Relaxed structures from a DFT study of the reaction NiCp(NO)* → Ni(NO)* + (Cp)* on Ni-terminated δ-Ni2Si(100) (axes b < a < c) precovered with 4.8 I per nm²

They can include metastable forms and reference structures, such as a clean host or a free molecule. Learned potentials proposed many of the starting structures, and made any amorphous part.

A slab (I5Ni48Si24), relaxed in rev-vdW-DF2 with the first 32 atoms held:
77
Lattice="10.2355 0 0 -0.551 10.2207 0 0 0 25" pbc="T T F"
Ni 0.311 1.679 6
Ni 7.85 4.234 6
Ni 5.154 6.789 6
Ni 2.457 9.344 6
Ni 4.737 0.949 6.646
Ni 2.041 3.504 6.646
Ni 9.58 6.059 6.646
Ni 6.883 8.614 6.646
Si 9.008 0.055 6.872
Si 6.311 2.61 6.872
Si 3.615 5.165 6.872
Si 0.918 7.72 6.872
Si 2.542 1.332 7.232
Si -0.155 3.887 7.232
Si 7.384 6.443 7.232
Si 4.687 8.998 7.232
Ni 8.507 2.226 7.459
Ni 5.81 4.782 7.459
Ni 3.114 7.337 7.459
Ni 0.417 9.892 7.459
Ni 6.777 0.401 8.104
Ni 4.081 2.956 8.104
Ni 1.384 5.511 8.104
Ni 8.923 8.067 8.104
Ni 0.762 2.154 8.508
Ni 8.3 4.709 8.508
Ni 5.604 7.264 8.508
Ni 2.907 9.819 8.508
Ni 9.268 0.329 9.154
Ni 6.571 2.884 9.154
Ni 3.874 5.439 9.154
Ni 1.178 7.994 9.154
Si 2.297 3.772 9.322
Si 9.84 6.328 9.319
Si 7.135 8.883 9.253
Si 4.993 1.224 9.352
Si 8.751 2.483 9.771
Si 6.053 5.041 9.77
Si 3.356 7.596 9.776
Si 0.666 10.145 9.775
Ni 2.791 1.588 9.93
Ni 0.09 4.146 9.912
Ni 7.63 6.703 9.889
Ni 4.93 9.263 9.894
Ni 7.202 0.884 10.604
Ni 4.529 3.422 10.566
Ni 1.819 5.992 10.556
Ni 9.387 8.505 10.568
Ni 0.339 1.72 11.017
Ni 2.506 9.375 11.025
Ni 7.827 4.206 11.057
Ni 5.13 6.777 11.08
Ni 6.842 8.597 11.445
Ni 4.764 0.911 11.63
Ni 2.028 3.476 11.569
Ni 9.525 6.005 11.556
Si 9.005 0.014 11.924
Si 3.541 5.121 12.045
Si 6.264 2.547 12.071
Si 0.811 7.631 12.086
Si -0.147 3.861 12.242
Si 7.336 6.38 12.173
Si 4.665 8.965 12.213
Si 2.579 1.341 12.283
Ni 0.413 9.849 12.305
Ni 8.501 2.197 12.401
Ni 5.779 4.765 12.438
Ni 3.067 7.338 12.427
Ni 8.763 8.039 12.919
Ni 4.085 2.967 12.98
Ni 1.342 5.487 12.957
Ni 6.912 0.175 13.11
I 1.652 0.452 14.645
I 8.075 1.873 14.839
I 7.075 8.411 14.759
I 5.149 4.237 14.881
I 2.32 6.825 14.866
